{"formula": "Si4O5N2 on Si(001)", "case": "Si dangling bond (backed by three Si, a centre of the Pb family) with added Br near the interface, 0.9 Å into the Si from interface 1", "xc": "HISS", "remark": "one site in one model; shallow levels aren't counted; a lower structure may be missing", "stable charge state throughout the Si band gap [e]": 0.00}
{"formula": "P on Si's site near the interface of SiO2 on Si(001) (model 3)", "case": "7.7 Å into the Si from interface 1", "xc": "DFT (r2SCAN)", "remark": "one site in one model; shallow levels aren't counted", "stable charge state throughout the Si band gap [e]": 1}
{"formula": "an O vacancy with added 2 F near the interface of Al2O3 on Si(001)", "case": "0.2 Å into the amorphous Al2O3 from interface 1, the upper (001) face of Si against Al2O3", "xc": "HISS", "remark": "one site in one model; shallow levels aren't counted", "stable charge state throughout the Si band gap [e]": 0.00}
{"formula": "O_i near the interfaces of Hf0.5Zr0.5O2 with a SiO2 interlayer on Si(001)", "case": "1.9 Å into the amorphous Hf0.5Zr0.5O2 from interface 2, the first interface of SiO2 with Hf0.5Zr0.5O2, bonded to 2 Hf + 1 O at charge 0, bonded to 2 Hf + 1 Zr at charge -2", "xc": "hybrid DFT (HSE06)", "remark": "one site in one model; shallow levels aren't counted", "stable charge state throughout the Si band gap [e]": -2}
{"formula": "a regular Si atom (as a self-trapping site) near the interface of HfO2/SiO2 on Si(110)", "case": "0.9 Å into the amorphous SiO2 from interface 2, the first interface of SiO2 with HfO2, at a site bonded to 4 O", "xc": "HISS", "remark": "one site in one model; shallow levels aren't counted", "stable charge state throughout the Si band gap [e]": 0.00}
{"formula": "Si_3≡Si• with added SH near the interface of Si2N2O on Si(001)", "case": "1.0 Å into the Si from interface 2", "xc": "hybrid DFT (HSE06)", "remark": "one site in one model; shallow levels aren't counted; a lower structure may be missing; its depth differs with its charge", "stable charge state throughout the Si band gap [e]": 0.00}
{"formula": "V_Si–H complex near the interface of Si3N4 on Si(001)", "case": "1.2 Å into the Si from interface 1", "xc": "hybrid DFT (HSE06)", "remark": "one site in one model; shallow levels aren't counted; includes a wider rearrangement of the stack", "stable charge state throughout the Si band gap [e]": -1}
{"formula": "B_Si close to the HfO2–Si(001) interface", "case": "8.6 Å into the Si from interface 1, the upper (001) face of Si against HfO2", "xc": "HISS", "remark": "one site in one model; shallow levels aren't counted", "stable charge state throughout the Si band gap [e]": -1}